Simulation summary

crystal & symmetry & functional & result \\
\hline
LaMgRuIn3 & Pmma & DFT (r2SCAN) & electrons per atom (filled shells, La 5d) 2.2; band centre from the Fermi level (filled shells, La 5d) -2.29 eV; electrons per atom (filled shells, La 4f) 0.2; band centre from the Fermi level (filled shells, La 4f) -1.34 eV; electrons per atom (filled shells, Ru 4d) 7.6; band centre from the Fermi level (filled shells, Ru 4d) -1.87 eV \\
Tl3PbCd2F9 & P-3m1 & DFT (r2SCAN) & electrons per atom (filled shells, Pb 6p) 0.7; band centre from the valence band top (filled shells, Pb 6p) -3.66 eV; electrons per atom (filled shells, Cd 4d) 9.9; band centre from the valence band top (filled shells, Cd 4d) -6.11 eV; electrons per atom (filled shells, F 2p) 5.7; band centre from the valence band top (filled shells, F 2p) -2.95 eV \\
Mg5Pt6Ge & Cmmm & DFT (r2SCAN) & electrons per atom (filled shells, Pt 5d) 9.3; band centre from the Fermi level (filled shells, Pt 5d) -3.65 eV; electrons per atom (filled shells, Ge 4s) 1.6; band centre from the Fermi level (filled shells, Ge 4s) -9.55 eV; electrons per atom (filled shells, Ge 4p) 3.1; band centre from the Fermi level (filled shells, Ge 4p) -4.89 eV \\
Y5Zn2Te2 & Cmce & r2SCAN+rVV10 & electrons per atom (filled shells, Y 4d) 2.3; band centre from the Fermi level (filled shells, Y 4d) -1.91 eV; electrons per atom (filled shells, Zn 3d) 9.9; band centre from the Fermi level (filled shells, Zn 3d) -6.96 eV; electrons per atom (filled shells, Te 5s) 1.6; band centre from the Fermi level (filled shells, Te 5s) -12.58 eV \\
Pd8As2Te & C2/m & DFT (r2SCAN) & electrons per atom (filled shells, Pd 4d) 9.3; band centre from the Fermi level (filled shells, Pd 4d) -3.05 eV; electrons per atom (filled shells, As 4s) 1.6; band centre from the Fermi level (filled shells, As 4s) -12.36 eV; electrons per atom (filled shells, As 4p) 3.4; band centre from the Fermi level (filled shells, As 4p) -5.15 eV \\
HoNiGe2 & Cmcm & DFT (r2SCAN) & electrons per atom (filled shells, Ge 4p) 2.9; band centre from the Fermi level (filled shells, Ge 4p) -3.77 eV \\
LiCaCoH6 & F-43m & DFT (r2SCAN) & electrons per atom (filled shells, Co 3d) 8.0; band centre from the valence band top (filled shells, Co 3d) -0.64 eV; electrons per atom (filled shells, H 1s) 1.4; band centre from the valence band top (filled shells, H 1s) -2.56 eV \\
VRh4Ga3 & P4/mmm & DFT (r2SCAN) & electrons per atom (filled shells, V 3d) 3.7; band centre from the Fermi level (filled shells, V 3d) -1.80 eV; electrons per atom (filled shells, Rh 4d) 8.4; band centre from the Fermi level (filled shells, Rh 4d) -3.22 eV; electrons per atom (filled shells, Ga 4s) 1.0; band centre from the Fermi level (filled shells, Ga 4s) -8.06 eV \\
ZrPdAl2 & Cmcm & DFT (r2SCAN) & electrons per atom (filled shells, Zr 4d) 3.0; band centre from the Fermi level (filled shells, Zr 4d) -2.28 eV; electrons per atom (filled shells, Pd 4d) 9.2; band centre from the Fermi level (filled shells, Pd 4d) -4.43 eV; electrons per atom (filled shells, Al 3p) 2.3; band centre from the Fermi level (filled shells, Al 3p) -3.37 eV \\
CsTl2GaF6 & R-3m & DFT (r2SCAN) & electrons per atom (filled shells, Ga 4s) 0.4; band centre from the valence band top (filled shells, Ga 4s) -5.41 eV; electrons per atom (filled shells, Ga 4p) 0.6; band centre from the valence band top (filled shells, Ga 4p) -3.69 eV; electrons per atom (filled shells, F 2p) 5.6; band centre from the valence band top (filled shells, F 2p) -2.22 eV \\
RbPaPuO6 & Imma & DFT (r2SCAN) & electrons per atom (filled shells, Pu 6d) 1.5; band centre from the valence band top (filled shells, Pu 6d) -3.99 eV; electrons per atom (filled shells, Pu 5f) 4.7; band centre from the valence band top (filled shells, Pu 5f) -2.14 eV; electrons per atom (filled shells, O 2p) 4.5; band centre from the valence band top (filled shells, O 2p) -2.91 eV \\
CoThI & P-3m1 & r2SCAN+rVV10 & electrons per atom (filled shells, Co 3d) 7.8; band centre from the Fermi level (filled shells, Co 3d) -2.11 eV; electrons per atom (filled shells, Th 6d) 2.8; band centre from the Fermi level (filled shells, Th 6d) -2.77 eV; electrons per atom (filled shells, Th 5f) 0.5; band centre from the Fermi level (filled shells, Th 5f) -2.13 eV \\